{"compound": "trigonal tungsten hexaazide", "space_group": "P-3", "method": "r²SCAN+rVV10", "atomic volume [Å3/atom]": 14.2}
{"compound": "cubic Ge2 O3 Rb2", "space_group": "I2_13", "method": "r²SCAN", "atomic volume [Å3/atom]": 20.3}